formula	symmetry	case	theory	remark	result
amorphous 3:1:2 indium-gallium-zinc oxide	-	16 O atoms (those within 4 Å of the defect) at an O vacancy with one H 2.8 Å away (charge -1; as H on metal; the missing O was bonded to 2 In, 1 Ga and 1 Zn; the metals nearest to the vacant site are In at 1.5 Å, In at 2.1 Å, Zn at 2.2 Å, Ga at 2.2 Å and Ga at 3.4 Å)	r2SCAN	not checked against measurements; a learned potential made the glass; metals trap two of the electrons, and in HSE06 such forms are almost never as stable as charge +1; without the cell's charged background, about 0.2 eV higher per unit of positive charge	mean initial-state O 1s core-level shift (CLS) in binding energy vs. the same atoms without the defect 0.01 eV
cubic boron monoarsenide	-	substitutional Sb impurity at the B site (Sb(B)), ground-state configuration in each charge state	HSE06	not checked against measurements	transition level ε(+/0) measured from the VBM 1.32 eV; pressure dependence of the (+1/0) level above EV, d(ET − EV)/dP -3 meV/GPa; pressure coefficient of the depth of the (+1/0) charge transition level below the conduction band edge -4 meV/GPa
disilicon dinitride oxide (Si₂N₂O)	-	Si recoil, sinoite-type, a > b > c, 3 N + 1 O coordinated site, 200 atoms, T = 0 K, PKA direction [-0.32 1 -0.84], 36° off the closest bond, passing 1.0 Å from the O atom 3.6 Å ahead	r2SCAN molecular dynamics	this method missed its lab check in oxides; the damage lies in a narrow window, as a stronger kick left none; from the kinematics of one head-on collision with a free atom	kinematic threshold energy Eth of incident Xe ions for any lasting lattice damage 102 eV; E_min of electrons to transfer Ed (any surviving defect) 505 keV
ordered Ga₀.₅Al₀.₅Sb	P4̄m2, no. 115	substitutional Nb impurity at the Al site (Nb(Al)), ordered structure, atoms exchanged with the bulk elements	rev-vdW-DF2 with HSE06 band edges	not checked against measurements	energy of defect formation with the Fermi level at the gap centre 2.57 eV; preferred defect charge q with the electron chemical potential at mid-gap 0.00 e
3C-carborundum	-	substitutional vanadium impurity at the Si site, 3C polytype, charge 0, spin 1/2, about D2d symmetry, nucleus: C with 4 Si at 1.89 Å, 3.61 Å from the atom with the most spin, mean of 8 alike	DD-PBE0 on HSE06 geometries	-	carbon-13 contact hyperfine coupling 0.18 MHz; axial component b of the carbon-13 hyperfine tensor (A∥ = a + 2b) 0.47 MHz; N↑ − N↓ in the atom's Voronoi cell 0.000 electrons
amorphous ZrO2 on amorphous SiO2	-	O atom (bonded to 3 Zr at 2.06 to 2.13 Å; 2.6 Å from the defect's centre; 2.1 Å into the amorphous ZrO2 from the interface) at interstitial H (charge -1; 0.4 Å into the amorphous SiO2 from the interface) in a stack	r2SCAN ΔSCF on HSE06 geometries	atoms' shifts narrowly missed their lab check; one small model of the interface; includes a wider rearrangement of the stack	EB − ⟨EB⟩ for O 1s (average taken inside the amorphous ZrO₂ without the defect) 0.05 eV
cubic diamond (carbon)	-	Be–H defect pair (Be(C)–Hᵢ), Q = 0, S = 1/2, point group ~Cs	HSE06	probably depends on the cell's size	total spin population on the Be atoms 0.07 electrons; total spin population on the C atoms 0.90 electrons; total spin population on the H atoms 0.03 electrons
am-Ga₂O₃	-	O atom (bonded to 3 Ga; 3.84 Å from the defect) at interstitial H (charge +1; as a hydroxyl; nearest metals Ga at 2.4 Å, Ga at 2.4 Å, Ga at 2.8 Å, Ga at 3.0 Å and Ga at 3.3 Å)	r2SCAN	such values missed their lab check; a learned potential made the glass	¹⁷O quadrupolar coupling constant C_Q 5.58 MHz; ηQ 0.22
a regular Si atom (as a self-trapping site) near the interface of SiO2 on Si(001) (model 2)	-	2.2 Å into the amorphous SiO2 from interface 2, at a site bonded to 4 O	HSE06	one site in one model; shallow levels aren't counted	equilibrium charge state for any Fermi level position in the Si gap 0.00 e
ordered Mg₀.₅Zn₀.₅Se	P4̄m2, no. 115	K at an interstitial site (Kᵢ), alloy with an ordered atomic arrangement	r2SCAN+rVV10 with HSE06 band edges	the carriers may be the host's own; a lower state may be missing; such peaks were too low in GaN	emission maximum assuming radiative hole capture by a center of charge 0 1.92 eV
gaseous MoCl4I	-	name: tetrachloroiodomolybdenum	binary-encounter-Bethe (BEB) theory on G0W0 levels//ωB97X-D3(BJ)	not checked against measurements	electron-impact total ionization cross section (TICS) at 70 eV 24.1 Å²; electron-impact total ionization cross section (TICS) at 100 eV 22.8 Å²; electron-impact total ionization cross section (TICS) at 200 eV 17.4 Å²; electron-impact total ionization cross section (TICS) at 500 eV 9.87 Å²; electron-impact total ionization cross section (TICS) at 1000 eV 5.90 Å²
Ir(111)-(2×2)-O (0.25 ML O in fcc hollows) with 11.8 F per nm² adsorbed	-	removal of one surface atom as IrF6(g), 1.02 nm^2 surface supercell	r2SCAN+rVV10	not checked against measurements; a rebuilt layer, which a real surface needn't reach; an upper bound; r2SCAN+rVV10's magnetism here may be an artefact	removal energy at the easiest site found, with any ligands taken from the surface 2.75 eV